We ran r²SCAN+D4 on thorium nitride bromide [P4/nmm] and found that its net magnetization is 0.00 μB per atom.

We ran DFT-r2SCAN on ErTl [Pm-3m] (remark: 4f moments left out) and found that its net magnetization is 0.00 μB per atom.